First-principles data

We ran rev-vdW-DF2 on the band of the antisymmetric Si-Cl stretch of Cl bonded to Si (mixed with the skeletal bend at Si bonded to C, two Cl and O; one mode per cell) at the reacting site after the step O-H* + Si(nPr)Cl3 → O-Si(nPr)Cl2* + HCl on amorphous SiO2 with 4.1 OH per nm² (1.5 nm² cell) (remark: not checked against measurements; one small patch, and a learned potential made the glass; the product may have lower forms) and found that its IR intensity per cell with the field normal to the surface is 51 km/mol.

We ran r²SCAN+rVV10 on the band of the antisymmetric stretch of H bonded to two Si (one mode per cell) at the reacting site after the step SiH3* → SiH* + H2(g) (at two bonded surface atoms (Ge-SiH3 and Ge-H)) on otherwise hydrogen-covered silicon (110) face (supercell cross-section 1.3 nm²) (remark: not checked against measurements; this method's intensities are noisy on Si and Ge, and weak ones by twofold or more; the product may have lower forms) and found that its IR intensity per cell with the field normal to the surface is 63 km/mol.